We ran hybrid DFT (HSE06) on an O atom (bonded to 1 N at 1.37 Å and 2 Ga at 2.00 to 2.03 Å; bonded to the added N; 2.6 Å into the amorphous InGaZnO4 from the interface) at an O vacancy with 2 N in place of 2 O beside it (charge +5; spin moment 1 μB; 1.4 Å into the amorphous InGaZnO4 from the interface) in a stack of amorphous SiO₂ film on amorphous InGaZnO₄ (remark: one small model of the interface; includes a wider rearrangement of the stack; an unsure alignment; atoms move off their sites; the defect has rebonded away from its first site) and found that its intrinsic-atomic-orbital (IAO) charge of O (ground state) is -0.44 e. When an O atom (bonded to 3 Hf at 1.99 to 2.14 Å; 2.2 Å from the defect's centre; 5.0 Å into the amorphous HfO2 from the other interface) at interstitial H (charge -1; 5.2 Å into the amorphous HfO2 from the interface) in a stack of amorphous HfO₂ film on amorphous SiO₂ is calculated with hybrid DFT (HSE06) (remark: one small model of the interface; includes a wider rearrangement of the stack), the intrinsic-atomic-orbital (IAO) charge of O (ground state) is -0.75 e. When an O atom (bonded to 2 Si at 1.64 to 1.65 Å with an angle of 137°; 2.6 Å from the defect's centre; 0.2 Å into the Si0.75Ge0.25 from the Si0.75Ge0.25/SiO2 interface at the channel's lower face) at interstitial H (charge +1; 1.4 Å into the amorphous SiO2 from the Si0.75Ge0.25/SiO2 interface at the channel's lower face) in a stack of HfO2/SiO2 on Si0.75Ge0.25(001) strained to Si is calculated with hybrid DFT (HSE06) (remark: one small model of the interface; the alloy is an ordered stand-in; not converged with the cell's size), the intrinsic-atomic-orbital (IAO) charge of O (ground state) is -0.90 e.